compound  space group  case  method  remark  hole mass (harmonic mean over directions) [m_e]
HgN3  P21/c  -  r²SCAN+D3(BJ)  -  0.770
C12H10Cl2HgN2O4  P-1  -1.5% biaxial strain in the (001) plane  rVV10  doubtful  2.030